When HfNi2Si (Pmma, orthorhombic) is calculated with DFT-PBEsol, the DOS near EF (about ±0.2 eV) is 0.535 states/eV per atom.

We ran N12 on Ga2ScN3(110) (Cmc2_1, orthorhombic) (thickness t = 9.7 Å) and found that its electron affinity is 2.29 eV.

We ran SCAN+rVV10 on Sc2MgSi2 (P4/mbm, tetragonal) and found that its DOS near EF (about ±0.4 eV) is 0.352 states/eV per atom.

When a Te_Se center in a sheet of Ni2SeS3 (sublattice concentration 1/6) is calculated with HISS, the calculated maximum gap around the Fermi energy is 0.878 eV and the calculated ε(lowest unoccupied) − ε(highest occupied) is 0.878 eV.

We ran PET-MAD-S 1.6 (machine-learned potential) on Ga2InPtLa(100) (P4/nmm, tetragonal) (thickness t = 8.8 Å) and found that its surface energy γ is 1.05 J/m2.

When a (001) slab of Nb2HfGe (roughly 8 angstroms thick, using the ordered phase's crystallographic axes, outermost niobium atoms replaced by zirconium) is calculated with DFT-PBEsol, the work function is 3.98 eV.

We ran HSE06+D3 on an ultrathin sheet of InAt3 (C2/m, monoclinic) (1L) and found that its ionization potential is 6.39 eV.

When Ir4Rh4Zn4AlIn3 (P-43m) is calculated with DFT (r2SCAN), the VRH Poisson's ratio is 0.311, the isotropic aggregate VP is 5.002 km s⁻¹, the transverse sound velocity vt of the polycrystalline aggregate is 2.621 km s⁻¹ and the θD from elastic constants is 356.9 K.